Computed values

PET-OMat-S (machine-learned potential) run on MgHg3Te4 [No. 215] finished: energy of mixing from MgTe and HgTe in the F-43m structure = 10.54 meV/atom